When the hcp ruthenium metal (0001) surface (space group #194) (17.2 Å slab) is calculated with PBE, the electronic DOS in a window of about ±0.2 eV centered on the Fermi energy is 1.018 states/eV per atom.